[r2SCAN meta-GGA] CsNaLaCl5 in C2/c: r2SCAN Eg w/o SOC = 5.13 eV
[r2SCAN meta-GGA] Ca3AsCl3 in Pm-3m: r2SCAN Eg w/o SOC = 2.14 eV